DFT results

Mg6Ir in Cmcm was studied in r²SCAN, where its interband ε2 (0.5 eV) equals 94, its interband ε2 (0.75 eV) equals 60, its interband ε2 (1 eV) equals 42, its interband ε2 (1.25 eV) equals 29, its interband ε2 (1.5 eV) equals 21 and its interband ε2 (2 eV) equals 16.